Simulation summary

Q: What does r2SCAN meta-GGA give for the (001) surface of La4Ni2Zn3 (space group P2/m) (ending in Zn over La)?
A: The work function is 3.54 eV.